DFT results

LDA run on CoPtCu4 (10-10) surface [P-3m1], 6.7 Å film finished: WF = 4.92 eV
r²SCAN+SOC run on CaZn2GaSi [I-4m2], (100) surface, 4.0 Å film finished: WF = 4.28 eV
HSE06 run on MgPt2Zn2Ga2 (11-20) surface [R-3m], 10.8 Å film finished: WF = 4.54 eV
HSE06 run on CrB-type YGe (1 0 0) surface [Cmcm], 10.6 Å film finished: WF = 3.81 eV
PBEsol run on TiCo2Al [Imm2], (100) surface, 6.2 Å film finished: WF = 4.23 eV
PBEsol run on Zr4Ag [I4/m], (101) surface, 10.7 Å film finished: WF = 3.45 eV
PBEsol run on ordered In0.5Ga0.5Bi, (110) thin film, about 13 Å thick (on the ordered crystal's own axes), with P for the outermost Bi finished: WF = 4.26 eV
r2SCAN run on Zr2Ni2GeSb (1 1 0) surface [I-42d], 4.2 Å film finished: WF = 3.86 eV
HSE06 run on Pt4GaSn [P4/mmm], (101) surface, 13.7 Å film finished: WF = 4.53 eV
HSE06 run on Fe2PdNi (1 0 0) surface [I4/mmm], 3.6 Å film finished: WF = 4.32 eV
r2SCAN run on CaMgAu4In2 (11-20) surface [R-3m], 4.8 Å film (remark: doubtful) finished: WF = 3.72 eV
r2SCAN run on Ru2AuAl3 (1 1 0) surface [P4/mmm], 8.7 Å film finished: WF = 4.81 eV